At the PBEsol, harmonic level, ε-TaN (No. 189) shows a lowest Γ-point optical phonon frequency (PBEsol, negative if imaginary) of 148 cm^-1, a PBEsol wavenumber of the highest mode at q = 0 with no LO-TO correction of 705 cm^-1, a minimum phonon wavenumber over wave vectors that double the unit cell (DFT-PBEsol, negative when imaginary) of 103 cm^-1, a most negative imaginary-mode wavenumber calculated with the PBEsol functional (0 if none) of 0 cm^-1, a maximum phonon frequency (PBEsol) of 710 cm^-1 and a centroid of the PBEsol phonon density of states of 401 cm^-1.
According to PBEsol, harmonic, LaC6 (No. 166) has a lowest Γ-point optical phonon frequency (PBEsol, negative if imaginary) of 106 cm^-1, a PBEsol wavenumber of the highest mode at q = 0 with no LO-TO correction of 1533 cm^-1, a minimum phonon wavenumber over wave vectors that double the unit cell (DFT-PBEsol, negative when imaginary) of 45 cm^-1, a most negative imaginary-mode wavenumber calculated with the PBEsol functional (0 if none) of 0 cm^-1, a maximum phonon frequency (PBEsol) of 1539 cm^-1 and a centroid of the PBEsol phonon density of states of 750 cm^-1.
According to PBEsol, harmonic, BaBeSiO4 (Cm) has a lowest Γ-point optical phonon frequency (PBEsol, negative if imaginary) of 48 cm^-1, a PBEsol wavenumber of the highest mode at q = 0 with no LO-TO correction of 953 cm^-1, a minimum phonon wavenumber over wave vectors that double the unit cell (DFT-PBEsol, negative when imaginary) of -44 cm^-1, a most negative imaginary-mode wavenumber calculated with the PBEsol functional (0 if none) of -44 cm^-1 and a maximum phonon frequency (PBEsol) of 1042 cm^-1.
At the PBEsol, harmonic level, Zr2ONCl2 (No. 160) shows a lowest Γ-point optical phonon frequency (PBEsol, negative if imaginary) of 107 cm^-1, a PBEsol wavenumber of the highest mode at q = 0 with no LO-TO correction of 580 cm^-1, a minimum phonon wavenumber over wave vectors that double the unit cell (DFT-PBEsol, negative when imaginary) of -200 cm^-1, a most negative imaginary-mode wavenumber calculated with the PBEsol functional (0 if none) of -200 cm^-1 and a maximum phonon frequency (PBEsol) of 590 cm^-1.
According to PBEsol, harmonic, orthorhombic MoGe2 (element: Ge) has a lowest Γ-point optical phonon frequency (PBEsol, negative if imaginary) of 110 cm^-1, a PBEsol wavenumber of the highest mode at q = 0 with no LO-TO correction of 301 cm^-1, a minimum phonon wavenumber over wave vectors that double the unit cell (DFT-PBEsol, negative when imaginary) of 71 cm^-1, a most negative imaginary-mode wavenumber calculated with the PBEsol functional (0 if none) of 0 cm^-1, a maximum phonon frequency (PBEsol) of 315 cm^-1 and a centroid of the PBEsol phonon density of states of 202 cm^-1.
According to PBEsol, harmonic, Sn2ZnBeAs4 (No. 82) has a lowest Γ-point optical phonon frequency (PBEsol, negative if imaginary) of 68 cm^-1, a PBEsol wavenumber of the highest mode at q = 0 with no LO-TO correction of 513 cm^-1, a minimum phonon wavenumber over wave vectors that double the unit cell (DFT-PBEsol, negative when imaginary) of 50 cm^-1, a most negative imaginary-mode wavenumber calculated with the PBEsol functional (0 if none) of 0 cm^-1, a PBEsol wavenumber of the highest phonon mode of 517 cm^-1 and a centroid of the PBEsol phonon density of states of 194 cm^-1.
At the PBEsol, harmonic level, CuNaSe (No. 129) (element: Cu) shows a lowest Γ-point optical phonon frequency (PBEsol, negative if imaginary) of 49 cm^-1, a PBEsol wavenumber of the highest mode at q = 0 with no LO-TO correction of 188 cm^-1, a minimum phonon wavenumber over wave vectors that double the unit cell (DFT-PBEsol, negative when imaginary) of 31 cm^-1, a most negative imaginary-mode wavenumber calculated with the PBEsol functional (0 if none) of 0 cm^-1, a maximum phonon frequency (PBEsol) of 205 cm^-1 and a centroid of the PBEsol phonon density of states of 128 cm^-1.
At the PBEsol, harmonic level, Zr2B2S (No. 194) shows a lowest Γ-point optical phonon frequency (PBEsol, negative if imaginary) of 115 cm^-1, a PBEsol wavenumber of the highest mode at q = 0 with no LO-TO correction of 682 cm^-1, a minimum phonon wavenumber over wave vectors that double the unit cell (DFT-PBEsol, negative when imaginary) of 66 cm^-1, a most negative imaginary-mode wavenumber calculated with the PBEsol functional (0 if none) of 0 cm^-1, a maximum phonon frequency (PBEsol) of 690 cm^-1 and a centroid of the PBEsol phonon density of states of 378 cm^-1.